First-principles data

With DFT-PBEsol, we obtain for MgAl2PbO6 in R3 (using the MgAl2GeO6 cell parameters) a C33 of 349.4 GPa, a C44 of 125.0 GPa, a Poisson's ratio (Voigt–Reuss–Hill average) of 0.299, a longitudinal wave speed cL in a polycrystal of 7.848 km s⁻¹, an aggregate shear-wave velocity VS of 4.200 km s⁻¹ and a θD from elastic constants of 668.8 K.

Calculations on Mg4NiRhPt2Sb4 in I222 with PBEsol+DMFT yield a calculated E_gap of 0.00 eV.